Calculated properties

According to SOGGA11, titanium-site tungsten in IrTiSi (P31m, #157) (site fraction 1/9) has an energy of substitution of 2.28 eV.